Simulation summary

## FeSeS (Pmn2_1, #31)
r2SCAN results
nearest neighbours (Fe–S): 2.25 Å
nearest neighbours (Fe–Se): 2.34 Å